{"formula": "monoclinic Br₄CuKSr", "sg": "P2₁/m", "xc": "r2SCAN+rVV10", "electrons per atom (filled shells, K 3p)": 6.0, "band centre from the valence band top (filled shells, K 3p) [eV]": -13.82, "electrons per atom (filled shells, Cu 3d)": 9.9, "band centre from the valence band top (filled shells, Cu 3d) [eV]": -0.75, "electrons per atom (filled shells, Br 4p)": 5.7, "band centre from the valence band top (filled shells, Br 4p) [eV]": -3.26}
{"formula": "orthorhombic Al₅CuZr₂", "sg": "Pbam", "xc": "r²SCAN", "electrons per atom (filled shells, Zr 4d)": 3.6, "band centre from the Fermi level (filled shells, Zr 4d) [eV]": -2.41, "electrons per atom (filled shells, Cu 3d)": 9.7, "band centre from the Fermi level (filled shells, Cu 3d) [eV]": -3.34, "electrons per atom (filled shells, Al 3p)": 2.1, "band centre from the Fermi level (filled shells, Al 3p) [eV]": -3.57}
{"formula": "monoclinic Bi₆HfO₁₆P₂", "sg": "C2", "xc": "r²SCAN", "electrons per atom (filled shells, Bi 6s)": 1.8, "band centre from the valence band top (filled shells, Bi 6s) [eV]": -7.92, "electrons per atom (filled shells, Bi 6p)": 1.3, "band centre from the valence band top (filled shells, Bi 6p) [eV]": -3.30, "electrons per atom (filled shells, Hf 5d)": 1.8, "band centre from the valence band top (filled shells, Hf 5d) [eV]": -3.93}
{"formula": "LaPd2Au", "sg": "P4/mmm", "xc": "r²SCAN", "electrons per atom (filled shells, La 5d)": 2.2, "band centre from the Fermi level (filled shells, La 5d) [eV]": -3.89, "electrons per atom (filled shells, La 4f)": 0.2, "band centre from the Fermi level (filled shells, La 4f) [eV]": -3.38, "electrons per atom (filled shells, Pd 4d)": 9.3, "band centre from the Fermi level (filled shells, Pd 4d) [eV]": -3.50}
{"formula": "monoclinic Ag₃MgSr₃", "sg": "C2/m", "xc": "r²SCAN", "electrons per atom (filled shells, Ag 4d)": 9.9, "band centre from the Fermi level (filled shells, Ag 4d) [eV]": -5.08}
{"formula": "EuTc(PO4)2", "sg": "C2/m", "xc": "r²SCAN", "electrons per atom (filled shells, P 3p)": 1.0, "band centre from the Fermi level (filled shells, P 3p) [eV]": -7.95, "electrons per atom (filled shells, O 2p)": 5.0, "band centre from the Fermi level (filled shells, O 2p) [eV]": -5.76}
{"formula": "rhombohedral V₄W", "sg": "R3̄m", "xc": "r²SCAN", "electrons per atom (filled shells, V 3d)": 4.0, "band centre from the Fermi level (filled shells, V 3d) [eV]": -1.45, "electrons per atom (filled shells, W 5d)": 5.2, "band centre from the Fermi level (filled shells, W 5d) [eV]": -2.17}
{"formula": "cubic CoGaHfNi", "sg": "F4̄3m", "xc": "r²SCAN", "electrons per atom (filled shells, Hf 5d)": 3.3, "band centre from the Fermi level (filled shells, Hf 5d) [eV]": -3.01, "electrons per atom (filled shells, Co 3d)": 7.8, "band centre from the Fermi level (filled shells, Co 3d) [eV]": -2.46, "electrons per atom (filled shells, Ni 3d)": 8.8, "band centre from the Fermi level (filled shells, Ni 3d) [eV]": -2.68}
{"formula": "orthorhombic AlLa₄NSb", "sg": "Cmcm", "xc": "r2SCAN+rVV10", "electrons per atom (filled shells, Sb 5s)": 1.5, "band centre from the Fermi level (filled shells, Sb 5s) [eV]": -9.32, "electrons per atom (filled shells, Sb 5p)": 3.7, "band centre from the Fermi level (filled shells, Sb 5p) [eV]": -2.59, "electrons per atom (filled shells, N 2p)": 3.9, "band centre from the Fermi level (filled shells, N 2p) [eV]": -3.15}
{"formula": "orthorhombic B₆Co₂La", "sg": "Immm", "xc": "r²SCAN", "electrons per atom (filled shells, La 5d)": 2.0, "band centre from the Fermi level (filled shells, La 5d) [eV]": -4.60, "electrons per atom (filled shells, La 4f)": 0.3, "band centre from the Fermi level (filled shells, La 4f) [eV]": -2.19, "electrons per atom (filled shells, Co 3d)": 7.8, "band centre from the Fermi level (filled shells, Co 3d) [eV]": -2.48}
{"formula": "rhombohedral CaO₁₂P₃TaTi", "sg": "R3c", "xc": "r2SCAN+U", "electrons per atom (filled shells, O 2p)": 4.9, "band centre from the valence band top (filled shells, O 2p) [eV]": -6.49}
{"formula": "InTi3Te6", "sg": "P21/m", "xc": "r2SCAN+rVV10", "electrons per atom (filled shells, In 5s)": 1.8, "band centre from the Fermi level (filled shells, In 5s) [eV]": -4.00, "electrons per atom (filled shells, In 5p)": 1.2, "electrons per atom (filled shells, Ti 3d)": 2.8, "band centre from the Fermi level (filled shells, Ti 3d) [eV]": -2.28, "electrons per atom (filled shells, Te 5s)": 1.8}
{"formula": "tetragonal Mo₅Pt₄", "sg": "I4/mmm", "xc": "r²SCAN", "electrons per atom (filled shells, Mo 4d)": 5.2, "band centre from the Fermi level (filled shells, Mo 4d) [eV]": -2.69, "electrons per atom (filled shells, Pt 5d)": 8.8, "band centre from the Fermi level (filled shells, Pt 5d) [eV]": -4.08}
{"formula": "half-Heusler NbRuSb", "sg": "F4̄3m", "xc": "r²SCAN", "electrons per atom (filled shells, Sb 5p)": 3.4, "band centre from the valence band top (filled shells, Sb 5p) [eV]": -3.54}
{"formula": "orthorhombic Al₄Si₉Sr₇", "sg": "Fmm2", "xc": "r²SCAN", "electrons per atom (filled shells, Al 3p)": 2.4, "band centre from the Fermi level (filled shells, Al 3p) [eV]": -3.65, "electrons per atom (filled shells, Si 3p)": 3.4, "band centre from the Fermi level (filled shells, Si 3p) [eV]": -2.82}
{"formula": "orthorhombic Ir₅RuV₂", "sg": "Amm2", "xc": "r²SCAN", "electrons per atom (filled shells, V 3d)": 3.9, "band centre from the Fermi level (filled shells, V 3d) [eV]": -2.26, "electrons per atom (filled shells, Ru 4d)": 7.2, "band centre from the Fermi level (filled shells, Ru 4d) [eV]": -2.94, "electrons per atom (filled shells, Ir 5d)": 7.8, "band centre from the Fermi level (filled shells, Ir 5d) [eV]": -3.73}